LDA gives TiReFeCo in P4mm (remark: doubtful) a net magnetization of 0.47 μ_B/atom.
PBE predicts that a neutral Te vacancy defect (next to 1 Cd, 2 Mg and 1 Zn) in monoclinic ZnCdMg$_2$Te$_4$ in Cm (supercell of 32 atoms) has a mean outward displacement of first-shell atoms from the defect site of -0.145 Å and a maximum host-atom displacement of 1.542 Å.
Experiment gives HfO2 (amorphous) a band gap of 5.7 eV (electron energy loss spectroscopy). PBEsol gives orthorhombic HfO$_2$ in P2$_1$2$_1$2 a calculated electronic band gap of 3.80 eV.
PBEsol gives fluorite-type CoSi$_2$ a density of states N(E) averaged over approximately E$_F$ ± 0.2 eV of 0.333 states/eV per atom and an avg. Fermi velocity v$_F$ of 7.590 10⁵ m/s.
PBEsol predicts that LiSbTe2 in P-3m1 has an elastic stiffness constant C$_{13}$ of 21.01 GPa, an elastic stiffness constant C$_{33}$ of 49.91 GPa, an elastic stiffness constant C$_{44}$ of 24.31 GPa, a Voigt-Reuss-Hill Poisson ratio ν$_{VRH}$ of 0.247, a polycrystalline longitudinal elastic wave velocity v$_l$ of 3.300 km s⁻¹ and a transverse elastic wave velocity in the polycrystal of 1.914 km s⁻¹.
LDA predicts that the neutral Cu interstitial in trigonal Zn$_2$SSe in P3m1 (+1% biaxial (0001) strain, 36-atom supercell, elemental reference states) (remark: doubtful: it includes the strain energy of another functional's geometry) has a formation energy E$_f$ of 2.10 eV.
PBE predicts that CuInSSe in R3m (remark: doubtful) has a G$_{VRH}$ of 19.07 GPa, an isotropic Young's modulus in the Voigt–Reuss–Hill (VRH) scheme of 50.78 GPa, an elastic stiffness constant C$_{11}$ of 91.95 GPa, an elastic stiffness constant C$_{12}$ of 44.87 GPa, an elastic stiffness constant C$_{13}$ of 25.99 GPa and an elastic stiffness constant C$_{33}$ of 78.72 GPa.
LAK predicts that Au5CuSn6 in R-3 (remark: doubtful: it includes the strain energy of another functional's geometry) has an enthalpy of formation of 0.05 eV atom⁻¹.
r²SCAN gives the (010) facet of monoclinic Y$_2$LuLaO$_6$ in Cm (d$_{slab}$ = 3.6 Å) a VBM depth below vacuum of 4.75 eV.
PBEsol predicts that the (11$\bar{2}$0) facet of rhombohedral Ag$_2$ClBr in R$\bar{3}$m (d$_{slab}$ = 3.9 Å) has a VBM depth below vacuum of 6.01 eV.
PBE gives a neutral Ni vacancy defect (13-fold site) in trigonal NiPtSi in P3m1 (supercell of 24 atoms) a mean outward displacement of first-shell atoms from the defect site of -0.001 Å and a maximum host-atom displacement of 0.057 Å.
PBE predicts that the (10-10) surface of CoCu in P63/mmc (4.3 Å film) has an E$_{vac}$ − E$_F$ of 4.79 eV.